First-principles data

Task: estimate the DFT-HSE06 result for the Ge–C complex (Ge_Al–C_Al) in alpha-Al₂O₃ [R-3c] (charge -1, spin 1/2, about C3 symmetry, nucleus: O with 4 Al at 1.89 to 2.00 Å, 2.67 Å from the atom with the most spin, mean of 3 alike) (remark: this charge is never the stable one).
Answer: ¹⁷O hyperfine coupling (Axx + Ayy + Azz)/3 -36.6 MHz, ¹⁷O anisotropic hfi parameter (A∥ − a)/2 -6.42 MHz, ¹⁷O nuclear quadrupole coupling e²Qq/h 2.11 MHz, EFG asymmetry parameter η 0.38, Voronoi spin population of the atom 0.051 electrons and spin-up minus spin-down s occupation in the atom's PAW sphere 0.004 electrons

Task: estimate the DFT-HSE06 result for the W–Si complex (W_Hf–Si_Hf) in baddeleyite-type HfO₂ (charge -1, spin 1/2, about C1 symmetry, nucleus: O with 1 Si at 1.70 Å and 2 Hf at 2.13 Å, 5.72 Å from the atom with the most spin) (remark: may be spin-contaminated).
Answer: ¹⁷O hyperfine coupling (Axx + Ayy + Azz)/3 32.1 MHz, ¹⁷O anisotropic hfi parameter (A∥ − a)/2 7.75 MHz, ¹⁷O nuclear quadrupole coupling e²Qq/h 2.65 MHz, EFG asymmetry parameter η 0.78, Voronoi spin population of the atom -0.046 electrons and spin-up minus spin-down s occupation in the atom's PAW sphere -0.004 electrons

Q: What does DD-PBE0 on HSE06 geometries give for the H–Ta complex (Hᵢ–Ta_Zr) in monoclinic ZrO₂ (charge +1, spin 1/2, about C1 symmetry, nucleus: O with 1 Ta at 2.15 Å and 3 Zr at 2.18 to 2.28 Å, 2.15 Å from the atom with the most spin) (remark: this charge is never the stable one)?
A: The ¹⁷O hyperfine coupling (Axx + Ayy + Azz)/3 is -1.09 MHz, the ¹⁷O anisotropic hfi parameter (A∥ − a)/2 is -3.18 MHz, the ¹⁷O nuclear quadrupole coupling e²Qq/h is 1.04 MHz and the Voronoi spin population of the atom is 0.028 electrons.

Q: What does r2SCAN on HSE06 geometries give for the S–In complex (S_O–In_Ga) in monoclinic Ga₂O₃ (charge +1, spin 1/2, on the O site with 3 Ga at a mean 1.91 Å and the Ga site with 6 O at a mean 2.00 Å, about C1 symmetry, nucleus: O with 3 Ga at 1.88 to 2.06 Å and 1 In at 2.18 Å, 3.05 Å from the atom with the most spin) (remark: this charge is never the stable one; in a test radical the isotropic part was over 25% off the all-electron value)?
A: The ¹⁷O hyperfine coupling (Axx + Ayy + Azz)/3 is -11.7 MHz and the ¹⁷O anisotropic hfi parameter (A∥ − a)/2 is -4.83 MHz.